Calculated properties

Fe$_2$Pb$_2$OS$_2$F$_2$ [No. 139]
functional: r2SCAN
average volume per atom: 16.5 Å³/atom

Ga2Al3P3As2 [Imm2]
functional: TM
calculated E$_g$^dir: 1.494 eV